At the DFT-r2SCAN level, Th2N2Po (I4/mmm) shows an electron density of states mass of 1.7 m_e, an effective density of conduction states at 300 K of 5.4e+19 per cm³, a distance to the next conduction band of 0.17 eV, a hole mass of 0.41 m_e, a hole density of states mass of 2.7 m_e and an effective density of valence states at 300 K of 1.1e+20 per cm³.